Task: estimate the DFT-r2SCAN result for FeOsIn6 (space group Pmn21).
Answer: m_e* 0.78 m_e

Task: estimate the DFT-PBEsol result for PdPtF8 (space group Imm2).
Answer: m_e* 3.29 m_e

Q: What does DFT-HSE06 give for Ge2Bi2Se5 (space group Cm)?
A: The m_e* is 0.16 m_e.

Task: estimate the TPSS result for ordered CdSe0.6Te0.4 (space group Imm2).
Answer: m_e* 0.07 m_e

Task: estimate the DFT-r2SCAN result for SrAu2SnS4 (space group I222).
Answer: m_e* 0.42 m_e

Q: What does DFT-r2SCAN give for Mg3ZnCd2S4Se2 (space group P1)?
A: The m_e* is 0.22 m_e.

Task: estimate the DFT-r2SCAN result for RbScGaF7 (space group Amm2).
Answer: m_e* 0.65 m_e

Task: estimate the DFT (LDA) result for Al6SbPAs4 (space group Cm) (remark: doubtful).
Answer: m_e* 0.32 m_e